r2SCAN run on Mn2CaN2 (space group P-3m1) finished: magnetic moment = 0.00 μB/atom
r2SCAN run on IrRuZr2B4 (space group Pmn2_1) finished: modulus of rigidity = 127.6 GPa, E = 327 GPa
r2SCAN run on (001) IrFeMn2 surface (space group P4/mmm) finished: surface energy γ = 2.43 J/m2
HSE06 run on URb2O4 (space group I4/mmm) finished: theoretical Eg^dir = 4.02 eV, density ρ = 5.91 g/cc, decomposition energy ΔEd (compound minus competing phases) = -86 meV/atom
r2SCAN run on HoNiPb5 (space group P3) finished: V/N = 28.1 Å³/atom
r2SCAN+U run on InTiIrO5 (space group Cc) finished: ΔHf = -2.01 eV atom⁻¹
r2SCAN+rVV10 run on GaTiO6As (space group P-1) finished: ΔHf = -2.19 eV atom⁻¹
a search for other structures (r2SCAN+U, from learned potentials' guesses) run on Fe2Zn11O14 (space group R3m) finished: energy of the lowest competing structure found in a search relative to this crystal = 25 meV/atom